First-principles data

- YGaSi$_2$ in #123, using the YGaAl$_2$ cell parameters: DFT-PBEsol DOS near E$_F$ (about ±0.2 eV) 0.378 states/eV per atom, polarization-averaged intraband plasma energy 6.787 eV, intraband plasma frequency ω$_p$ (E ∥ ab) 6.960 eV, ħω_p,c 6.426 eV, ⟨ρλ⟩ (orientational average) 10.83 10⁻¹⁶ Ω m², product of resistivity and electron mean free path in the ab plane 10.45 10⁻¹⁶ Ω m²